First-principles data

Q: What does DFT (r2SCAN) give for an O atom (of a hydroxyl; neighbours In at 2.11 Å (which has 5 O), Ga at 2.15 Å (5 O), In at 2.33 Å (6 O); H at 0.982 Å; 0.98 Å from the defect) at interstitial H (charge -1; as a hydroxyl; nearest metals Ga at 2.4 Å, Ga at 2.5 Å, In at 2.6 Å, In at 2.9 Å and Ga at 3.3 Å) in amorphous multicomponent oxide with In, Ga and Zn cations in a mole ratio of 3:2:1 (remark: not checked against measurements; a learned potential made the glass; metals trap two of the electrons, and in HSE06 such forms are almost never as stable as charge +1; without the cell's charged background, about 0.2 eV higher per unit of positive charge; with the core hole its sign may differ)?
A: The O 1s XPS binding energy shift (initial-state approximation) referenced to the mean of all O sites in the defect-free film is 0.82 eV and the initial-state O 1s core-level shift (CLS) from the same atom's binding energy in the pristine structure is 1.01 eV.

Q: What does DFT (r2SCAN) give for an O atom (bonded to 1 In and 2 Ga; 2.86 Å from the defect) at an O vacancy holding one H (charge +1; as H on metal; the missing O was bonded to 1 In and 2 Ga; nearest metals Ga at 1.9 Å, Ga at 2.1 Å, In at 2.2 Å, Ga at 3.6 Å and Ga at 3.6 Å) in amorphous In-Ga-O with In:Ga = 1:5 (remark: not checked against measurements; a learned potential made the glass; without the cell's charged background, about 0.2 eV higher per unit of positive charge; with the core hole its sign may differ)?
A: The O 1s XPS binding energy shift (initial-state approximation) referenced to the mean of all O sites in the defect-free film is -0.33 eV and the initial-state O 1s core-level shift (CLS) from the same atom's binding energy in the pristine structure is 0.12 eV.

Task: estimate the DFT (r2SCAN) result for an O atom (bonded to 3 In; to 4 In without the defect; 2.60 Å from the defect) at two interstitial H from a split H2 (charge 0; as one H on metal and a hydroxyl; the metals nearest to either H are In at 1.7 Å, In at 2.7 Å, In at 2.8 Å, In at 2.9 Å and In at 3.2 Å) in amorphous In2O3 (remark: not checked against measurements; a learned potential made the glass; includes a lasting rearrangement of the glass; with the core hole its sign may differ).
Answer: O 1s XPS binding energy shift (initial-state approximation) referenced to the mean of all O sites in the defect-free film -0.16 eV and initial-state O 1s core-level shift (CLS) from the same atom's binding energy in the pristine structure -0.21 eV

Task: estimate the DFT (r2SCAN) result for an O atom (bonded to 4 Zn; 3.30 Å from the defect) at an O vacancy (charge 0; the missing O was bonded to 2 Ga and 1 Zn; nearest metals Ga at 1.0 Å, Ga at 2.0 Å, Zn at 2.4 Å, Zn at 3.1 Å and Zn at 3.6 Å) in amorphous In-Ga-Zn oxide (In:Ga:Zn = 1:3:6) (remark: not checked against measurements; a learned potential made the glass; with the core hole its sign may differ).
Answer: O 1s XPS binding energy shift (initial-state approximation) referenced to the mean of all O sites in the defect-free film -0.40 eV and initial-state O 1s core-level shift (CLS) from the same atom's binding energy in the pristine structure 0.04 eV